Compound	Space group	Theory	Density [g/cm3]	Mean NN distance [Å]	Cell parameter a [Å]	Unit-cell edge length c [Å]	Mean radius of the first coordination shell around the niobium site [Å]	measured
Nb4N3	R-3m, #166	r²SCAN	8.183	2.182	3.104	30.18	2.196	NbN0.75 (alloy, γ, I4/mmm): density = 8.32 g/cm³ (pycnometric)